DFT results

Task: estimate the rev-vdW-DF2 result for Zn(C2H5)2* + MoOF4* → Zn(C2H5)2F* + MoOF3* on Mo(110) (remark: the barrier may be too low, as DFT didn't follow the whole path).
Answer: Mo-F distance in the transition state (breaking bond) 2.76 Å, Zn-F distance in the transition state (forming bond) 2.33 Å, magnitude of the transition state's imaginary frequency (rigid slab) 61 cm-1, net Bader charge on the adsorbate in the transition state -2.47 e and zero-point correction to the forward barrier -0.07 eV

Task: estimate the rev-vdW-DF2 result for the surface reaction Mo(HF)NF3(ads) → MoNF3(ads) + HF(ads) on Mo/N-terminated β-Mo2N(001).
Answer: Mo-F distance in the transition state (breaking bond) 3.58 Å, magnitude of the transition state's imaginary frequency (rigid slab) 31 cm-1, net Bader charge on the adsorbate in the transition state -1.57 e and zero-point correction to the forward barrier 0.00 eV

Q: What does rev-vdW-DF2 give for the reaction MoF* → Mo* + F* on Si-terminated tetragonal MoSi2(112) precovered with 12.1 F per nm² (1.24 nm² cell) (remark: the barrier may be too high, as the path starts above the reactants' lowest state; the surface itself rearranges; the layer rearranges into a higher form than its reference, and a lower one may exist; may include a further rebuilding of the surface)?
A: The Mo-F distance in the transition state (breaking bond) is 3.99 Å, the magnitude of the transition state's imaginary frequency (rigid slab) is 73 cm-1, the net Bader charge on the adsorbate in the transition state is -0.73 e and the zero-point correction to the forward barrier is -0.01 eV.

Q: What does rev-vdW-DF2 give for the reaction of adsorbed MoF2 with adsorbed H to form adsorbed MoF and adsorbed HF on the Si-terminated (110) facet of Mo3Si (remark: the saddle is only one stage's, and another may be higher; DFT didn't follow the whole path)?
A: The Mo-F distance in the transition state (breaking bond) is 2.16 Å, the F-H distance in the transition state (forming bond) is 1.22 Å, the magnitude of the transition state's imaginary frequency (rigid slab) is 1040 cm-1, the net Bader charge on the adsorbate in the transition state is -0.09 e and the zero-point correction to the forward barrier is -0.08 eV.